Computed values

According to PBE+D3(BJ), MoSeTe (P-6m2) (P-6m2 order with 0% unlike pairs) has a unit-cell parameter a of 3.384 Å, a unit-cell edge length c of 13.21 Å, a crystal density of 7.673 g/cc and an average nearest-neighbor distance ⟨d_NN⟩ of 2.625 Å.